We ran r²SCAN+rVV10 on a freestanding Hf$_{0.5}$Zr$_{0.5}$O$_{2}$ membrane with (100) faces and 6 cation layers, derived from the monoclinic P21/c polymorph (Hf/Zr alternating plane by plane, after adsorption of 1 HCl per side per 27 Å² cell) (remark: not checked against measurements) and found that its surface stress f$_{xx}$ (x along the 5.21 Å cell edge, tensile > 0) is -0.46 N/m, its surface stress perpendicular to the 5.21 Å cell edge (tensile positive) is -0.87 N/m and its magnitude of the surface stress f$_{xy}$ (x along the 5.21 Å cell edge) is 0.16 N/m.